[MACE-MPA-0+D3(BJ) (machine-learned potential)] ScInGa2O6 in P-3m1, -3% biaxial strain parallel to (10-10), zero out-of-plane strain: energy relative to the unstrained cell = 26.80 meV/atom, mean in-plane stress, positive in tension = -13.35 GPa
[LDA] InGaAl2Se6 in Cm, +1.2% (001) biaxial strain: energy relative to the unstrained cell = 1.670 meV/atom, mean in-plane stress, positive in tension = 0.917 GPa
[PBE+D3(BJ)] laitakarite (Bi4Se3) in R-3m, -0.8% (0001) biaxial strain: energy relative to the unstrained cell = 0.889 meV/atom, mean in-plane stress, positive in tension = -0.589 GPa
[PBEsol] TaWMoN3 in R3, +4.5% biaxial strain parallel to (0001), zero out-of-plane strain: energy relative to the unstrained cell = 97.32 meV/atom, mean in-plane stress, positive in tension = 30.71 GPa
[PBEsol] bismuth monotelluride (BiTe) in R-3m, +0.75% (0001) biaxial strain (remark: doubtful): energy relative to the unstrained cell = 0.794 meV/atom
[PBEsol] Ba2TiSnO6 in Pmm2, +1% (010) biaxial strain: energy relative to the unstrained cell = 1.991 meV/atom, mean in-plane stress, positive in tension = 2.558 GPa
[PET-MAD-S 1.6 (machine-learned potential)] HfSiC2 in P3m1, -1.5% biaxial strain parallel to (11-20), zero out-of-plane strain: energy relative to the unstrained cell = 8.000 meV/atom, mean in-plane stress, positive in tension = -6.761 GPa
[SevenNet-0+D3(BJ) (machine-learned potential)] Pt3Ta2Se8 in Pbam, -1% (001) biaxial strain: energy relative to the unstrained cell = 1.227 meV/atom, mean in-plane stress, positive in tension = -0.954 GPa
[PET-OMAD-S (machine-learned potential)] HfTaC2 in R-3m, +1.6% axial strain in the [1-100] direction: energy relative to the unstrained cell = 3.317 meV/atom, uniaxial stress, positive in tension = 5.827 GPa
[rigid-ion Morse (force field)] GeSi3O8 in C2, +2.4% biaxial strain parallel to (001), zero out-of-plane strain: energy relative to the unstrained cell = 2.290 meV/atom, mean in-plane stress, positive in tension = 0.997 GPa
[PBEsol] Sc2GaAlS6 in R3, -2% axial strain in the [0001] direction: energy relative to the unstrained cell = 2.128 meV/atom, uniaxial stress, positive in tension = -1.757 GPa
[PET-MAD-S 1.6 (machine-learned potential)] yttrium orthoaluminate (YAlO3) in R-3c, +1% (0001) biaxial strain: energy relative to the unstrained cell = 3.201 meV/atom, mean in-plane stress, positive in tension = 4.965 GPa
[rSCAN] rutile germanium dioxide, -2.4% axial strain in the [001] direction: energy relative to the unstrained cell = 8.740 meV/atom, uniaxial stress, positive in tension = -12.31 GPa
[PET-MAD-S 1.6 (machine-learned potential)] Ga2AlAs2Sb in I-4m2, +1% biaxial strain in the (001) plane: energy relative to the unstrained cell = 1.516 meV/atom, mean in-plane stress, positive in tension = 0.970 GPa
[LDA] zinc oxide (ZnO), uniaxial [0001] strain of +2.4%, laterally clamped: energy relative to the unstrained cell = 4.744 meV/atom, uniaxial stress, positive in tension = 5.606 GPa
[PBE] SnSi2 in Imm2, [010], [001] shear strain component = +1.12%: energy relative to the unstrained cell = 0.527 meV/atom, shear stress = 0.600 GPa
[PBE] rhombohedral perovskite potassium niobate, +2% biaxial strain parallel to (0001), zero out-of-plane strain: energy relative to the unstrained cell = 7.650 meV/atom, mean in-plane stress, positive in tension = 4.461 GPa
[PBE+D3(BJ)] ZrSSe in C2/m, +0.75% axial strain in the [010] direction: energy relative to the unstrained cell = 0.467 meV/atom, uniaxial stress, positive in tension = 0.856 GPa
[PET-OMAD-S (machine-learned potential)] Li3AsO4 in Pmn21, +1% biaxial strain in the (001) plane: energy relative to the unstrained cell = 0.913 meV/atom, mean in-plane stress, positive in tension = 1.363 GPa
[rigid-ion Morse (force field)] Sr2ZrSnO6 in I4/m, -1.6% uniaxial strain along [001]: energy relative to the unstrained cell = 3.359 meV/atom, uniaxial stress, positive in tension = -5.051 GPa
[Tersoff (force field)] gallium nitride (GaN), +3% (11-20) biaxial strain: energy relative to the unstrained cell = 22.76 meV/atom, mean in-plane stress, positive in tension = 10.39 GPa
[PET-MAD-S 1.6 (machine-learned potential)] pre-perovskite PbTiO3 in I4/m, +1.5% biaxial strain in the (001) plane, other dimensions held: energy relative to the unstrained cell = 2.322 meV/atom, mean in-plane stress, positive in tension = 1.601 GPa
[PET-OMat-S (machine-learned potential)] Ge2PBr, sheet, -1.2% uniaxial strain along a shortest lattice vector: energy relative to the unstrained cell = 0.742 meV/atom, uniaxial stress, positive in tension = -0.926 N/m
[PBE] W2MoO9 in P-3m1, +2% (0001) biaxial strain: energy relative to the unstrained cell = 9.557 meV/atom, mean in-plane stress, positive in tension = 5.579 GPa